Calculated properties

bare monoclinic ZrO₂(001) substrate, ordered monolayer of the amine C10H6F17N (R-NH2 → RNH2*, R = 1H,1H,2H,2H-perfluorodecyl), 1.86 × 10¹⁴ molecules/cm², 1 per cell; r2SCAN+rVV10 on rev-vdW-DF2 geometries (remark: not checked against measurements; the surface may rebuild to a lower form); reaction energy per molecule relative to the uncoated surface and gas-phase molecules (negative = favorable): -2.29 eV
Mo (Im3̄m, no. 229), random substitution of molybdenum by vanadium, c = 25.0/100 per lattice site; r2SCAN on PBEsol geometries; electronic density of states at the Fermi energy, N(E_F): 0.49 states/(eV atom)
hydroxylated ZnO(101̄0) surface of wurtzite with 3.0 terminal OH, 3.0 bridging OH and 3.0 H₂O molecules per nm², Hf atom (in C6H18HfN3; bonded to 3 N, and to 2 O of the surface) of the adsorbed product of the step O-H* + Hf(NMe2)4 → O-Hf(NMe2)3* + HNMe2, adsorption density 0.75 nm⁻²; r2SCAN ΔSCF on r2SCAN+rVV10 geometries (remark: its lab check passed, but had no case like this; its calibration, in a metal, may not carry over; the product may have lower forms; less sure for a transition metal in a compound); binding energy E_b of the hafnium 4f7/2 level with respect to the vacuum level of the surface without adsorbates (calibrated to one measured line): 19.91 eV
the gas-phase abstraction Mo((CH3)3CN)2Cl2 + H → Mo(CH3C(CH2)(CH3)N)((CH3)3CN)Cl2 + H2; transition-state theory with Eckart tunneling on r2SCAN-D4//ωB97X-D3(BJ) (remark: not checked against measurements); common logarithm of the high-pressure limiting rate coefficient in cm³ molecule⁻¹ s⁻¹ at 100 °C: -12.3; common logarithm of the high-pressure limiting rate coefficient in cm³ molecule⁻¹ s⁻¹ at 200 °C: -11.9; common logarithm of the high-pressure limiting rate coefficient in cm³ molecule⁻¹ s⁻¹ at 300 °C: -11.7; common logarithm of the high-pressure limiting rate coefficient in cm³ molecule⁻¹ s⁻¹ at 400 °C: -11.5
aqueous cleavage of the Si-B bond of SiH2(OH)-BH3⁻ (a cluster model of boron-doped silicon) by acid hydrolysis with H3O⁺, extra explicit H2O: 3, etchant: 1 mol/L, pathway: direct, no adduct; ωB97M-V/SMD//B3LYP-D4 (remark: this method missed its lab check; probably too high, as the hydronium must stay beside the bond); contribution of the gas-phase electronic energy to Δ‡G at T = 25 °C: -430.1 kJ/mol; implicit solvation contribution to the free energy barrier at 25 °C: 443.0 kJ/mol; zero-point vibrational energy (ZPVE) contribution to the Gibbs energy of activation at 25 °C: 7.5 kJ/mol; ΔH_therm contribution to ΔG‡(25 °C): -3.0 kJ/mol; entropic component of the activation free energy (−TΔS, 25 °C): 54.3 kJ/mol
a-In–Ga–Zn–O with cation ratio In:Ga:Zn = 2:1:3, Zn atom (bonded to 4 O at 1.93 to 2.07 Å), defect-free, melt-quenched sample 3; LAK on r2SCAN geometries (remark: such values missed their lab check; a learned potential made the glass); C_Q(⁶⁷Zn): 13.6 MHz
atomic Si adsorbed on Ni/Si-terminated NiSi(111) precovered with 13.0 O per nm², surface cell area 1.16 nm²; rev-vdW-DF2 (remark: the surface itself rearranges; the layer rearranges into a lower form than its reference; the layer has a lower arrangement that the search missed; may include a further rebuilding of the surface); adsorbate net charge from Bader charge analysis: 0.51 e; work function shift upon adsorption: -0.10 eV; highest adsorbate normal-mode frequency (harmonic approximation): 335 cm⁻¹
Ru(0001) (clean), band of the Si-F stretch of F bonded to Ru and Si (mixed with the Si-F stretch of F bonded to Si; one mode per cell) at the reacting site before the step F* + SiF3* → SiF4 (earlier: SiF4 dissociates at its bond to F), cell area 1.0 nm²; rev-vdW-DF2 (remark: not checked against measurements); absolute IR intensity A per cell (E-field perpendicular to the surface): 21 km/mol
Ge(100)-(2×1), with one OH and one H on each dimer, and every OH on the same side of the row, N atom (in C8H25HfN4; bonded to 2 C and Hf; one of 2 alike) of reacted Hf(NMe2)4 (turned into C8H26HfN4O (with H2O from the slab, on Ge and O)), coverage 0.78 per nm²; HSE06 ΔSCF on r2SCAN+rVV10 geometries (remark: its lab check passed, but had no case like this; other products may be lower); binding energy E_b of the nitrogen 1s level with respect to the vacuum level of the surface without adsorbates (calibrated to one measured line): 401.71 eV
the reaction TiF* + H* → Ti* + HF* on Si/Ti-terminated Ti5Si3(0001); harmonic transition-state theory on r2SCAN+rVV10//rev-vdW-DF2 (remark: the same calculation in rev-vdW-DF2 missed its lab check on barriers; run without spin, with rev-vdW-DF2's change with spin added; the program warned about an electronic state); lg(k_f/s⁻¹) at 200 °C, site-normalised, unit coverages: -21.6; lg(k_f/s⁻¹) at 300 °C, site-normalised, unit coverages: -15.4; lg(k_f/s⁻¹) at 400 °C, site-normalised, unit coverages: -11.1; log10 of the backward rate constant in site⁻¹ s⁻¹ at 300 °C and unit coverages: 12.9
amorphous In-Ga oxide (In:Ga = 1:5), Ga atom (bonded to 4 O; 3.85 Å from the defect) at an O vacancy (charge +2; the missing O was bonded to 3 Ga; nearest metals Ga at 2.1 Å, Ga at 2.3 Å, Ga at 2.7 Å, Ga at 2.7 Å and Ga at 3.8 Å); r2SCAN (remark: not checked against measurements; a learned potential made the glass; without the cell's charged background, about 0.2 eV higher per unit of positive charge; with the core hole its sign may differ); Ga 1s XPS binding energy shift (initial-state approximation) referenced to the mean of all Ga sites in the defect-free film: 0.28 eV; defect-induced initial-state shift in the Ga 1s binding energy of the same atom: 0.50 eV
CuCl(110) facet, ligand transfer Cl* + SiI(CH3)3 → I* + SiCl(CH3)3, which hands I to a top Cu atom (originally bonded to 3 Cl), 1.60 nm² surface cell; transition-state theory on HSE06-D3(BJ)//r2SCAN+rVV10 (remark: r2SCAN+rVV10 missed its lab check on barriers; the whole slab distorted, so it may not be the real surface); log10 of the rate per empty site in s⁻¹ for gas-phase reactant at 1 Torr crossing the barrier at 150 °C: -4.0; log10 of the rate per empty site in s⁻¹ for gas-phase reactant at 1 Torr crossing the barrier at 250 °C: -3.2; log10 of the rate per empty site in s⁻¹ for gas-phase reactant at 1 Torr crossing the barrier at 350 °C: -2.7; log10 k (k in s⁻¹) at 150 °C, starting from the adsorbed state: -2.8; log10 k (k in s⁻¹) at 250 °C, starting from the adsorbed state: 0.0; log10 k (k in s⁻¹) at 350 °C, starting from the adsorbed state: 2.0
Mg3CdTe4 (P-43m), B on Te's site, an ordered alloy; HSE06 (remark: spin-orbit coupling matters here, and is left out; a lower state may be missing; a charge may not be stable; an unsure finite-size correction; the host's gap may be too narrow); (5+/4+) CTL above the VBM: 0.01 eV; (5+/4+) CTL below the CBM: 2.74 eV
reaction AlF* + H* → Al* + HF* on Al-terminated D023-ZrAl3(110); rev-vdW-DF2 (remark: this method puts whole depositions too far uphill); reaction energy E_rxn, non-interacting separate adsorbates: 1.60 eV
fluorinated α-Al₂O₃(0001) with 15.3 F/nm², ligand transfer F* + AlCl(CH3)2 → CH3* + AlFCl(CH3), which hands CH3 to a top Al atom (originally bonded to 3 O and 3 F; already with 1 CH3 in place of as many F), 1.37 nm² surface cell; ωB97M-V//r2SCAN+rVV10 (remark: r2SCAN+rVV10 missed its lab check on barriers; a lower path may exist; a surface atom is also pulled from its site; other bonds change too); activation energy from the adsorbed state: 1.71 eV; ΔE_TS (relative to the separated reactants): 1.22 eV; reverse barrier height referenced to the adsorbed products: 0.85 eV
CH3N(CH3)CH2CH2NCH2 adsorbed on Al-terminated Ni2Al3(10-11); rev-vdW-DF2; minimum adsorbate–surface C–Al distance: 2.10 Å; minimum adsorbate–surface N–Al distance: 1.98 Å; longest C–N bond in the adsorbed species: 1.51 Å; adsorbate C–C bond length: 1.54 Å